Computed values

compound, symmetry, method, energy of mixing from GaAlS3 and GaInS3 in the R-3 structure [meV/atom]
Ga₂AlInS₆, "R3, No. 146", PBEsol+D3(BJ), 12.90